Calculated properties

We ran HSE06 on TiO2 (P42/nmc) and found that its calculated band gap is 3.97 eV. When TiO2 (phase not stated) is measured, the band gap is 3.2 eV (bulk).

When tetragonal Ge$_3$Si (P$\bar{4}$m2) is calculated with MS2, the mean atomic volume is 22.1 Å^3/atom.

We ran LDA+U on trigonal H$_2$Sb$_2$ZrO$_6$ (P$\bar{3}$m1) and found that its hole effective mass (harmonic mean over directions) is 2.362 m0.

We ran PBE on MgZnO2 (R3m) (at 6 GPa) (remark: without LO-TO splitting) and found that its ω$_{max}$(Γ) is 561 1/cm.

We ran r2SCAN on monoclinic Si$_4$GeSn$_3$ (P2) (-2% equibiaxial strain in (001)) and found that its maximum distance from Sn to its first-shell neighbors is 2.710 Å and its ε$_⊥$ (normal to the (001) plane) is 1.633 %.

We ran r2SCAN+D4 on hexagonal AlB$_2$N$_3$ (P$\bar{6}$m2) and found that its mean atomic volume is 11.0 Å^3/atom.

We ran PBEsol on a freestanding sheet of HfZrSe$_4$ (in-plane uniaxial ε = +2.4%, ⊥ shortest lattice translation, other dimensions kept constant) (remark: doubtful) and found that its electron band mass is 0.31 m0.

We ran MACE-MPA-0 (machine-learned potential) on trigonal Zr$_2$TiSe$_6$ (P$\bar{3}$m1) and found that its mean atomic volume is 21.5 Å^3/atom.